Simulation summary

Q: What does PBEsol give for rhombohedral ScGaAl2N4 (scandium gallium aluminum nitride) (space group R3m, rhombohedral)?
A: The energy of formation is -1.26 eV/atom.

Q: What does r²SCAN+rVV10 give for rhombohedral Pt3Al intermetallic (space group R-3m, rhombohedral)?
A: The density of states within about 0.4 eV of the Fermi level is 0.568 states/eV per atom.

Task: estimate the r2SCAN result for Ti5Ir (space group P4/mmm).
Answer: density of states within about 0.2 eV of the Fermi level 1.135 states/eV per atom, Drude plasma energy (mean over directions) 4.233 eV, Drude plasma energy (in the basal plane) 4.895 eV, Drude plasma energy (along c) 2.412 eV, resistivity times mean free path, ρλ (mean over directions) 8.854 10⁻¹⁶ Ω m² and resistivity times mean free path, ρλ (in the basal plane) 6.650 10⁻¹⁶ Ω m²

Task: estimate the HSE06 result for tetragonal InPdAu6 intermetallic (space group I4/mmm, tetragonal).
Answer: volume 17.6 Å³/atom